Calculated properties

At the optB88-vdW//r2SCAN+rVV10 level, the reaction O-H* + MoO2Cl2 → O-MoO2Cl* + HCl at a full inhibitor layer of 3-hexyne (bound by hexyne + H* → C6H11*; 2.5 per nm²), less one molecule per cell, on amorphous HfO₂ film surface with an areal OH density of 6.7/nm² (1.19 nm² surface unit cell) (remark: not checked against measurements; one patch of a glass that a learned potential made) shows a ΔE_rxn (separated reactants → adsorbed products) of -1.24 eV and a reaction energy between isolated reactants and isolated products of -0.65 eV.

According to r2SCAN+rVV10, the reaction Mo(CO)6 → Mo(CO)5* + CO* at a full inhibitor layer of hexafluoroacetylacetone (enol) (bound by Hhfac → C5HO2F6* + ½ H2; 2.8 per nm²) on pristine (100) surface of TiN (1.78 nm² surface unit cell) (remark: not checked against measurements; from a constrained structure, not a true saddle) has an apparent barrier (transition state vs. separated reactants) of 4.28 eV and an inhibitor-induced shift in transition-state energy (inhibited minus uninhibited surface, each at its best site) of 5.36 eV.

According to transition-state theory on rev-vdW-DF2//r2SCAN+rVV10, MoCl5 adsorbed on a full inhibitor layer of benzoic acid (bound by PhCOOH → C7H5O2* + ½ H2; 2.0 per nm²), less one molecule per cell, on bare W(110) slab (lateral cell area 1.48 nm², under 10 Pa of gas) (remark: not checked against measurements; with estimated vibrations) has a log10 θ_mol,eq (fractional, non-reactive) at 400 °C of 0.0.

According to r2SCAN+rVV10, the reaction [C7H17NO2Si]H* + Ru(EtCp)2 → [C7H17NO2Si]Ru(EtCp)* + EtCpH (Ru(EtCp)2 = bis(ethylcyclopentadienyl)ruthenium) at a full inhibitor layer of (3-aminopropyl)triethoxysilane (bound by APTES + H* → SiC7H18NO2* + C2H6O; 0.7 per nm²) on methylated amorphous SiO₂ with 2.8 Si-CH₃/nm² and 1.4 OH/nm² (model of SiOCH) (1.45 nm² surface unit cell) (remark: an unconfirmed saddle; one patch of a glass that a learned potential made; the slab may have a lower form) has a transition-state Bader charge of the reacting N atom of -1.05 e, a transition-state Bader charge of the reacting H atom of 0.28 e, a transition-state Bader charge of the reacting Ru atom of 0.80 e and a transition-state Bader charge of the reacting C atom of -0.13 e.